First-principles data

formula  system  method  remark  result
model 2 of the a-SiO₂/a-InGaZnO₄ interface with a nearby O vacancy and added N  0.5 Å into the a-InGaZnO₄ from interface 2  r2SCAN  one site in one model; not checked against measurements  binding energy with respect to atomic N (positive = exothermic binding), q = +1 → +1 4.60 eV; binding energy with respect to atomic N (positive = exothermic binding), q = 0 → 0 4.97 eV
near-interfacial V_O defect with one N atom added, a-HfO₂ on a-InGa₃Zn₂O₈  0.1 Å into the a-HfO₂ from interface 2  HISS  one site in one model; the defect moves or rebonds away from this site; a lower structure may be missing; includes a wider rearrangement of the stack; not checked against measurements  binding energy with respect to atomic N (positive = exothermic binding), q = +2 → +2 1.75 eV